Formula & Symmetry & System & Theory & Remark & Result \\
\hline
MnPt3Sb8 & R-3 & (0001) surface, 3.7 Å film & r2SCAN & not the ground state & spin polarisation of the electronic states near the Fermi level -6.24 %; highest spin moment of any atom 3.586 μB \\
NiCu$_{3}$Al & R3m, no. 160 & - & PBEsol & doubtful & spin polarisation of the electronic states near the Fermi level -6.92 % \\
W$_{3}$Cr$_{2}$N$_{5}$ & P$\bar{6}$m2, no. 187 & neutral chromium vacancy defect (VCr), supercell of 40 atoms & HSE06 & - & spin polarisation of the electronic states near the Fermi level 6.22 %; net spin magnetization integrated over the cell 12.94 μB; highest spin moment of any atom 2.422 μB \\
SrNi$_{4}$O$_{8}$ & R$\bar{3}$m, no. 166 & substitutional nitrogen impurity at the nickel site (NNi) (site 1 of 2), x_N = 6.25% & PBEsol & - & spin polarisation of the electronic states near the Fermi level 27.81 %; net spin magnetization integrated over the cell 6.896 μB \\
Mo$_{3}$RuFe$_{8}$ & P3m1, no. 156 & neutral molybdenum vacancy defect (VMo) (next to 12 Fe, 1 Mo and 3 Ru), supercell of 36 atoms & PBEsol & doubtful: the cells may be in different spin or electronic states, so their differences needn't come from the stated change & spin polarisation of the electronic states near the Fermi level 3.24 %; net spin magnetization integrated over the cell 16.25 μB; highest spin moment of any atom 1.369 μB \\
TiVC & I-42d & (110) surface, 7.3 Å film & r2SCAN & - & spin polarisation of the electronic states near the Fermi level 28.44 %; highest spin moment of any atom 1.873 μB \\
L12 TiPd$_{3}$ & - & substitutional iron impurity at the titanium site (FeTi), 1 out of 8 & HSE06 & - & spin polarisation of the electronic states near the Fermi level -15.06 %; net spin magnetization integrated over the cell 4.943 μB; highest spin moment of any atom 3.938 μB \\
MnAu5Cu & P4/mmm & - & PBEsol & doubtful & spin polarisation of the electronic states near the Fermi level -22.88 % \\
V$_{3}$Co$_{13}$ & Amm2, no. 38 & - & WC & doubtful: the average over energy may be far from the value at the Fermi level itself, and can even change the other way & spin polarisation of the electronic states near the Fermi level -25.65 % \\
Ti$_{3}$Pt & Pm$\bar{3}$n, no. 223 & substitutional iron impurity at the titanium site (FeTi), 1 out of 24 & r2SCAN & - & spin polarisation of the electronic states near the Fermi level 1.91 %; net spin magnetization integrated over the cell 0.340 μB; highest spin moment of any atom 2.584 μB \\
EuPdGe$_{3}$ (100) surface & I4mm, no. 107 & slab thickness = 6.6 Å & PBEsol & - & spin polarisation of the electronic states near the Fermi level 56.98 %; highest spin moment of any atom 6.794 μB \\
CeRuAsO (101) surface & P4/nmm, no. 129 & slab thickness = 10.8 Å & PBEsol & - & spin polarisation of the electronic states near the Fermi level 72.63 %; highest spin moment of any atom 0.540 μB \\
Hf$_{4}$Co$_{7}$Ge$_{3}$Si$_{3}$ & R3m, no. 160 & neutral cobalt-on-germanium antisite defect (CoGe), supercell of 34 atoms & r2SCAN & doubtful & spin polarisation of the electronic states near the Fermi level 7.62 %; net spin magnetization integrated over the cell 3.002 μB; highest spin moment of any atom 1.952 μB \\
NbCo$_{2}$ & Fd$\bar{3}$m, no. 227 & substitutional iron impurity at the niobium site (FeNb), 1 out of 8 & HISS & - & spin polarisation of the electronic states near the Fermi level 23.46 %; highest spin moment of any atom 2.991 μB \\
L12 FePd$_{3}$ (311) surface & - & slab thickness = 5.8 Å & PBEsol & doubtful & spin polarisation of the electronic states near the Fermi level -45.28 % \\
GdRu4Sn6 & I-42m & Sb substituting for Sn (site 1 of 2), 16.7% Sb & HSE06 & - & spin polarisation of the electronic states near the Fermi level -7.56 %; net spin magnetization integrated over the cell 7 μB; highest spin moment of any atom 7.120 μB \\
NiCu$_{3}$ & P4/mmm, no. 123 & neutral nickel vacancy defect (VNi), supercell of 32 atoms & r²SCAN+rVV10 & - & spin polarisation of the electronic states near the Fermi level -20.21 %; net spin magnetization integrated over the cell 1.57 μB; highest spin moment of any atom 0.516 μB \\
iron monoaluminide (001) surface & Imma, no. 74 & slab thickness = 16.3 Å & PBEsol & - & spin polarisation of the electronic states near the Fermi level -38.89 %; highest spin moment of any atom 2.090 μB \\
CrCo$_{7}$Rh & Imm2, no. 44 & - & r2SCAN & doubtful: the cells may be in different spin or electronic states, so their differences needn't come from the stated change & spin polarisation of the electronic states near the Fermi level -71.80 %; highest spin moment of any atom 3.127 μB; ΔE$_{mix}$ vs. I4/mmm CrRh$_{8}$ and I4/mmm CrCo$_{8}$ -37.30 meV per atom \\
Mo$_{2}$CoNi (100) surface & I4/mmm, no. 139 & slab thickness = 3.7 Å & SCAN+rVV10 & - & spin polarisation of the electronic states near the Fermi level -12.17 %; highest spin moment of any atom 1.571 μB \\
Mn2V3O8 & C2/m & neutral Mn-on-V antisite (site 1 of 2), 26-atom cell & r²SCAN+rVV10 & - & spin polarisation of the electronic states near the Fermi level 98.64 %; net spin magnetization integrated over the cell 28 μB; highest spin moment of any atom 4.239 μB \\
FeRuCo$_{4}$Ga$_{8}$ & P4/mmm, no. 123 & - & r2SCAN & doubtful & spin polarisation of the electronic states near the Fermi level -22.80 %; ΔE$_{mix}$ vs. I4/mmm FeCo$_{2}$Ga$_{4}$ and I4/mmm RuCo$_{2}$Ga$_{4}$ -1.602 meV per atom \\
Ti$_{2}$RhNiSb$_{2}$ & R3m, no. 160 & substitutional phosphorus impurity at the antimony site (PSb) (next to 3 Ni, 1 Rh and 6 Ti), 1 out of 8 & r2SCAN & - & spin polarisation of the electronic states near the Fermi level 31.59 %; net spin magnetization integrated over the cell 3.289 μB; highest spin moment of any atom 1.279 μB \\
FeCo$_{4}$Ga$_{3}$ & P4/mmm, no. 123 & - & r2SCAN & doubtful & spin polarisation of the electronic states near the Fermi level 24.84 % \\